Computed values

Task: estimate the r2SCAN meta-GGA result for Ni₂CuLa₂ [Immm, no. 71].
Answer: electronic density of states near the Fermi level (within about 0.2 eV) 0.773 states/eV per atom, isotropically averaged Drude plasma energy 3.819 eV and ρ × λ (directional average) 13.28 10⁻¹⁶ Ω m²

Q: What does HSE06 hybrid DFT give for HgAg₄ [Immm, no. 71] (remark: without LO-TO splitting)?
A: The highest Γ-point phonon frequency is 138 cm⁻¹.

Q: What does MACE-MPA-0 (machine-learned potential) give for In₆ScY [P4/mmm, no. 123]?
A: The ΔH_f is -0.3 eV per atom.

Q: What does PET-OMat-S (machine-learned potential) give for CdBeSe₂ [Cm, no. 8] (remark: without LO-TO splitting)?
A: The highest Γ-point phonon frequency is 484 cm⁻¹.

Q: What does DFT (PBEsol) give for MgCu3B [Amm2]?
A: The ΔH_f is 0.2 eV per atom.

Q: What does r2SCAN meta-GGA give for ordered Mg₀.₇₅Hg₀.₂₅Se [P4̄3m, no. 215]?
A: The theoretical E_g^dir is 1.824 eV.

Task: estimate the DFT (PBEsol) result for Sc₃SiC [Pm3̄m, no. 221].
Answer: B_0 116 GPa

Q: What does vdW-DF-cx give for ordered Mg₀.₂₅Zn₀.₇₅Se₀.₅Te₀.₅ [P3m1, no. 156]?
A: The hole eff. mass (directional harmonic avg.) is 0.324 m₀, the Voigt–Reuss–Hill shear modulus is 16.19 GPa, the VRH Young's modulus is 43.55 GPa, the elastic constant C11 is 69.19 GPa and the elastic constant C12 is 34.55 GPa.

Task: estimate the RPA@r²SCAN result for PbCuRh₂ [Fm3̄m, no. 225].
Answer: ΔH_f -0.1 eV per atom

Q: What does r2SCAN meta-GGA give for Ga₄N₃P [P3m1, no. 156]?
A: The electronic density of states near the Fermi level (within about 0.2 eV) is 0.050 states/eV per atom.

Task: estimate the DFT (PBEsol) result for VZr₃C₄ [Cmmm, no. 65].
Answer: electronic density of states near the Fermi level (within about 0.2 eV) 0.351 states/eV per atom, Voigt–Reuss–Hill shear modulus 176.7 GPa, VRH Young's modulus 428.5 GPa, polycrystalline Poisson's ratio ν (Hill average) 0.213, polycrystalline longitudinal sound velocity 8.561 km/s and polycrystalline transverse sound velocity 5.170 km/s

Task: estimate the HSE06 hybrid DFT result for Ni₂Cu₃Ru [P3m1, no. 156].
Answer: theoretical band gap 0.0 eV

Q: What does HSE06 hybrid DFT give for AuHfSc₂ [P4/mmm, no. 123]?
A: The theoretical band gap is 0.0 eV.

Task: estimate the LAK result for VAu [P4/nmm] (on the lattice of TiAu) (remark: doubtful).
Answer: mean magnitude of the group velocity on the Fermi surface 3.319 10⁵ m/s

Q: What does DFT-LDA give for Pt₆Mg₂B [Fm3̄m, no. 225]?
A: The volume is 14 A^3/atom.

Task: estimate the TASK result for Ga₂BP₃ [I4̄m2, no. 119].
Answer: effective mass of electrons 0.33 m₀

Task: estimate the B3LYP result for α-AuO₂F₆.
Answer: theoretical band gap 2.4 eV

Task: estimate the optPBE-vdW result for NiSnO3 [R-3].
Answer: total magnetic moment per atom 0.4 μB per atom

Task: estimate the HSE06 hybrid DFT result for KC2S2 [I4/mmm].
Answer: theoretical E_g^dir 2.545 eV

Task: estimate the DFT (PBEsol) result for Al₈Ag₂RhTi [P422, no. 89].
Answer: ΔH_f -0.2 eV per atom

Task: estimate the HISS result for SnRhZrLi [F4̄3m, no. 216].
Answer: theoretical band gap 1.9 eV

Q: What does PET-OMat-S (machine-learned potential) give for Sn3SSeTe [P3m1]?
A: The B_0 is 32 GPa.

Q: What does PET-MAD-S 1.6 (machine-learned potential) give for Cs2CaI4 [I4/mmm] (+1.6% biaxial strain in the (001) plane)?
A: The volume is 53 A^3/atom.

Q: What does DFT (PBEsol) give for Ag₂MgSiSe₄ [I4̄2m, no. 121]?
A: The ΔH_f is -0.4 eV per atom.